Q: What does transition-state theory on ωB97M-V//r²SCAN+rVV10 give for the reaction Mo(PhEt)2 → Mo(PhEt)* + PhEt (Mo(PhEt)2 = bis(ethylbenzene)molybdenum) on methylated amorphous SiO2 (a model of SiOCH), with 2.8 Si-CH3 and 1.4 OH per nm² (1.45 nm² cell, gas at 10 Pa) (remark: r2SCAN+rVV10 missed its lab check on sticking probabilities; a higher saddle may lie on the way; a lower path may exist; an approximate top, which may be no true saddle; one patch of a glass that a learned potential made; the saddle covers only part of the step; the saddle may be that of another motion; the slab may have a lower form; with estimated vibrations)?
A: The log10 of the net rate per site in s⁻¹ at 150 °C, ignoring competing reactions is -24.4, the log10 of the net rate per site in s⁻¹ at 250 °C, ignoring competing reactions is -19.5, the log10 of the net rate per site in s⁻¹ at 350 °C, ignoring competing reactions is -16.1 and the log10 of the net rate per site in s⁻¹ at 450 °C, ignoring competing reactions is -13.7.